Bi2Ga2In5 (Cmce, no. 64) | r²SCAN+rVV10 | interband ε2 (0.5 eV): 193 | interband ε2 (0.75 eV): 146 | interband ε2 (1 eV): 89 | interband ε2 (1.25 eV): 60 | interband ε2 (1.5 eV): 45 | interband ε2 (2 eV): 26
Rb3SbSe4 (Pnma, no. 62) | HSE | calculated least direct gap: 2.38 eV | calculated band gap with spin-orbit coupling: 2.37 eV | calculated least direct gap with spin-orbit coupling: 2.37 eV
NiP2F12 (P-1, no. 2) | r²SCAN+U+rVV10 | mean Bader charge (Ni): 1.57 e | mean Bader charge (P): 3.99 e | mean Bader charge (F): -0.80 e
LaPd2Au (P4/mmm) | r²SCAN | volume: 19.5 Å³ per atom
Mn2NiTe4 (C2/m, no. 12) | r²SCAN | sizes of spin moments (with spin-orbit coupling, Ni): 0.96 μB | sizes of spin moments (with spin-orbit coupling, Mn): 4.00 μB | sizes of spin moments (with spin-orbit coupling, Te): 0.15 μB | net spin moment (with spin-orbit coupling): 6.41 μB per formula unit
Zn4Pd4Mg3 (I4/mmm, no. 139) | r²SCAN | plasma frequency: 6.52 eV | rms Fermi velocity: 8.88 ×10⁵ m/s | resistivity times mean free path: 10.6 ×10⁻¹⁶ Ω m² | lowest plasma frequency: 5.94 eV | highest plasma frequency: 6.79 eV | resistivity times mean free path along best axis: 9.34 ×10⁻¹⁶ Ω m²
Au2PdSr3 (Cmmm, no. 65) | r²SCAN | mean Bader basin volume (Sr): 19.3 Å³ | mean Bader basin volume (Pd): 33.2 Å³ | mean Bader basin volume (Au): 35.0 Å³
GeH2SI2 (Cmc21) | r²SCAN+rVV10 | hole mass (along b): 0.44 m_e | hole mass (along c): 0.48 m_e | hole mass (along a): 15 m_e
BiB3S6 (P1, no. 1) | r²SCAN | elastic constant (C44): 11.7 GPa | elastic constant (C55): 46.1 GPa | elastic constant (C66): 67.3 GPa | elastic constant (C14): -0.5 GPa | elastic constant (C15): -0.3 GPa | elastic constant (C16): 1.4 GPa
bismuth indate (Pna2_1, no. 33) | r²SCAN | field gradient Vzz (Bi): -34.5 ×10²¹ V/m² | field gradient's asymmetry (Bi): 0.58 | quadrupole coupling size (Bi): 352 MHz | highest NQR line (Bi): 57.0 MHz | field gradient Vzz (In): 3.59 ×10²¹ V/m² | field gradient's asymmetry (In): 0.36
ZrNi6In (P4/mmm) | r²SCAN | volume: 12.7 Å³ per atom
Y3SbTe2 (P-3m1) | r²SCAN+rVV10 | wavelength (dip in reflectance): 740 nm | reflectance (dip in reflectance): 12 %
Pd4Sr3P4 (Pmmm, no. 47) | r²SCAN | unscreened plasma energy of free electrons: 3.10 eV | least unscreened plasma energy over polarisations: 2.73 eV | lowest plasmon: 14.29 eV | sunlight absorbed by an opaque piece: 56 % | daylight through a 10 nm film: 49 % | width of hyperbolic range: 0.00 eV
MnCaF5 (C2/c, no. 15) | r²SCAN+U | elastic constant (C11): 166 GPa | elastic constant (C12): 26.0 GPa | elastic constant (C13): 54.1 GPa | elastic constant (C22): 137 GPa | elastic constant (C23): 63.6 GPa | elastic constant (C33): 93.3 GPa
Sn2Au3Sb2 (C2/m, no. 12) | r²SCAN+rVV10 | shear modulus: 21.0 GPa | Young's modulus: 58.0 GPa | Poisson ratio: 0.38 | density: 10.6 g/cm³ | hydrostatic bulk modulus: 80.4 GPa | universal anisotropy index: 0.86
Ga2CoZr (Cmcm, no. 63) | r²SCAN | bulk modulus: 149 GPa